Li3CuCl4 in R3m by HSE06 => calculated width of the largest electronic gap close to E_F 3.674 eV, calculated HOMO-LUMO gap 3.674 eV
wurtzite MgTe in P63mc, Ir substituting for Mg, 6.25% Ir by r²SCANh => calculated width of the largest electronic gap close to E_F 1.697 eV, calculated HOMO-LUMO gap 1.697 eV, net spin magnetisation per cell 3 μB, largest local spin magnetic moment μ_spin 1.763 μB [measured: undoped MgTe (β, wurtzite, P63mc): band gap = 3.49 eV (direct)]
Bi2 Ca1 Li2 Na2 in R-3m, Sn_Bi center, 1 out of 8 by HSE06 => calculated width of the largest electronic gap close to E_F 0.729 eV, calculated HOMO-LUMO gap 0.000 eV
Al1 As5 In6 Sb2 in P1 by HSE06 => calculated width of the largest electronic gap close to E_F 0.398 eV, calculated HOMO-LUMO gap 0.398 eV